First-principles data

1. reactant complex of the gas-phase oxidative addition RhCp(CO) + HCl → RhHCpCl(CO), singlet state: ωB97X-D3(BJ) length of the Cl–H bond that is cleaved in the reaction 1.29 angstrom, MBO of the Cl–H bond that breaks in the reaction 0.94, separation of the rhodium and chlorine atoms between which the reaction forms a bond 2.41 angstrom, Mayer bond order for the rhodium–chlorine bond established in the course of the reaction 0.42, separation of the rhodium and hydrogen atoms between which the reaction forms a bond 2.99 angstrom, Mayer bond order for the rhodium–hydrogen bond established in the course of the reaction 0.00